Calculated properties

InGaZnO4 in the amorphous phase, Zn atom (bonded to 4 O; 3.82 Å from the defect) at an O vacancy (charge +2; the missing O was bonded to 1 In, 1 Ga and 2 Zn; nearest metals Zn at 1.9 Å, Ga at 2.4 Å, Zn at 2.5 Å, In at 2.6 Å and Ga at 3.4 Å); LAK on r2SCAN geometries (remark: such values missed their lab check; a learned potential made the glass; includes a lasting rearrangement of the glass); C_Q(⁶⁷Zn): -14.6 MHz